## ATS-SiO2 (270 K, 2 bar), 20% Xe/Kr feed, P_des = 0.02 bar
VASP (PBE-D3) results
gravimetric working capacity: 1.16 mmol/g
fraction released: 50.3 %